Crystal & System & Theory & new Cl–In bond length in the product [Å] \\
\hline
(01$\bar{1}$2)-oriented InF$_{3}$ surface & ligand transfer F* + AlCl3 → Cl* + AlFCl2, which hands Cl to a top In atom (originally bonded to 6 F), 1.17 nm² cell & r2SCAN+rVV10 & 2.56 \\